Simulation summary

r2SCAN+rVV10 run on amorphous GeSe, reaction Ge-Ge + HF → Ge-F + H-Ge of one molecule with one Ge-Ge bond, at one 2.55 Å bond picked as typical, with the attacked Ge bonded to 2 Se and 2 Ge, and the leaving Ge to 3 Se and 1 Ge at angles of 105°, 115° and 132° to the bond, before the molecule comes (remark: a learned potential made the glass) finished: Bader charge on the attacked Ge atom = 0.51 e, Bader charge q(Ge) of the leaving atom = 0.76 e